[r²SCAN] AuCu4Zn (P6/mmm): mean Bader atomic volume of copper = 11.8 Å3, mean Bader atomic volume of gold = 18.6 Å3, mean Bader atomic volume of zinc = 11.6 Å3
[r²SCAN] Rh5RuSc6 (Cmmm): mean Bader atomic volume of scandium = 10.0 Å3, mean Bader atomic volume of ruthenium = 22.9 Å3, mean Bader atomic volume of rhodium = 22.9 Å3
[r²SCAN] CaN2Rh2Sr (P-4m2): mean Bader atomic volume of strontium = 17.7 Å3, mean Bader atomic volume of calcium = 12.5 Å3, mean Bader atomic volume of rhodium = 23.7 Å3, mean Bader atomic volume of nitrogen = 12.9 Å3
[r²SCAN] AuPt3Sn6 (R-3m): mean Bader atomic volume of platinum = 24.0 Å3, mean Bader atomic volume of gold = 24.4 Å3, mean Bader atomic volume of tin = 21.1 Å3
[r²SCAN] LaAg2Zn5 (Immm): mean Bader atomic volume of lanthanum = 23.5 Å3, mean Bader atomic volume of silver = 21.8 Å3, mean Bader atomic volume of zinc = 16.6 Å3
[r²SCAN] Ga3Pd5 (Cmmm): mean Bader atomic volume of palladium = 16.1 Å3, mean Bader atomic volume of gallium = 12.0 Å3
[r²SCAN] Al3MgRh2 (Cmcm): mean Bader atomic volume of magnesium = 7.2 Å3, mean Bader atomic volume of rhodium = 34.1 Å3, mean Bader atomic volume of aluminum = 9.6 Å3
[r²SCAN] NiPdSc3 (P21/m): mean Bader atomic volume of scandium = 12.7 Å3, mean Bader atomic volume of nickel = 21.8 Å3, mean Bader atomic volume of palladium = 35.1 Å3
[r²SCAN+U] CrMnO6Sr2 (Fm-3m): mean Bader atomic volume of strontium = 14.7 Å3, mean Bader atomic volume of manganese = 6.5 Å3, mean Bader atomic volume of chromium = 6.7 Å3, mean Bader atomic volume of oxygen = 11.3 Å3
[r²SCAN] CoZn4Zr5 (P4/mmm): mean Bader atomic volume of zirconium = 16.4 Å3, mean Bader atomic volume of cobalt = 19.1 Å3, mean Bader atomic volume of zinc = 19.7 Å3
[r²SCAN+rVV10] Bi3FO4 (C2/m): mean Bader atomic volume of bismuth = 19.0 Å3, mean Bader atomic volume of oxygen = 14.6 Å3, mean Bader atomic volume of fluorine = 14.8 Å3
[r²SCAN] Ba2InMg16 (R3m): mean Bader atomic volume of barium = 32.1 Å3, mean Bader atomic volume of magnesium = 23.1 Å3, mean Bader atomic volume of indium = 47.6 Å3